r2SCAN+U shifted to the HSE06 gap run on Al4B2CoO10 [P21/c, No. 14] finished: refractive index extrapolated to infinite wavelength = 1.74, ion-clamped dielectric constant = 3.01, refractive index at a wavelength of 589 nm = 1.75, birefringence Δn at long wavelengths = 0.008, Δn at 589 nm = 0.009, Abbe coefficient = 81
r2SCAN shifted to the HSE06 gap run on CeFO4V [C2/m, No. 12] finished: refractive index extrapolated to infinite wavelength = 2.09, ion-clamped dielectric constant = 4.39, refractive index at a wavelength of 589 nm = 2.22, birefringence Δn at long wavelengths = 0.115, Δn at 589 nm = 0.139, Abbe coefficient = 9.6
r2SCAN+U shifted to the HSE06 gap run on Cr2DyNdO8 [F222, No. 22] finished: refractive index extrapolated to infinite wavelength = 2.14, ion-clamped dielectric constant = 4.57, refractive index at a wavelength of 589 nm = 2.47, birefringence Δn at long wavelengths = 0.184, Δn at 589 nm = 0.211, photon energy hν at the 1 per micron onset of direct absorption = 2.29 eV
r2SCAN+rVV10 shifted to the HSE06 gap run on Ba4Cl10Pu [I4/m, No. 87] finished: refractive index extrapolated to infinite wavelength = 1.78, ion-clamped dielectric constant = 3.17, refractive index at a wavelength of 589 nm = 1.93, birefringence Δn at long wavelengths = 0.005, Δn at 589 nm = 0.013, photon energy hν at the 1 per micron onset of direct absorption = 2.00 eV